| compound | theory | interfacial distance [Å] |
|---|---|---|
| Pb(001) on TiO2-ended BaTiO3(001) (cubic perovskite structure) | r2SCAN+rVV10 | 2.68 |
| NaCl(110) (rock salt type)–Sn(100) interface | r2SCAN+rVV10 | 3.23 |
| LaScO3(100) (orthorhombic perovskite type)–Rh(001) interface | r2SCAN+rVV10 | 1.59 |
| Au(111) on SrMoO4(112) (scheelite structure) | r2SCAN+rVV10 | 1.93 |
| HfO2(101) (tetragonal zirconia structure)–Cu(111) interface | r2SCAN+rVV10 | 2.00 |
| ZnO(10−10) (wurtzite type)–Co(0001) interface | r2SCAN+rVV10 | 1.99 |
| Cd(0001) on ZrO2(001) (tetragonal zirconia structure) | r2SCAN+rVV10 | 2.68 |
| Li2CO3(001) (zabuyelite type)–Cd(0001) interface | r2SCAN+rVV10 | 2.99 |
| ZrO2(001) (baddeleyite structure)–TiAl(101) interface | r2SCAN+rVV10 | 1.36 |
| Na(110) on BeAl2O4(100) (olivine structure) | r2SCAN+rVV10 | 1.43 |
| NaTaO3(001) (orthorhombic perovskite type)–Rh(111) interface | r2SCAN+rVV10 | 1.65 |
| CaF2(110) (fluorite type)–Ag(001) interface | r2SCAN+rVV10 | 2.71 |
| Mg-terminated KMgF3(001) (cubic perovskite type)–RuAl(110) interface | r2SCAN+rVV10 | 2.62 |
| Li2O(111) (antifluorite type)–Ru(0001) interface | r2SCAN+rVV10 | 2.66 |
| PbF2(110) (fluorite type)–Ag(001) interface | r2SCAN+rVV10 | 2.67 |
| SrF2(110) (fluorite type)–Cr(110) interface | r2SCAN+rVV10 | 2.35 |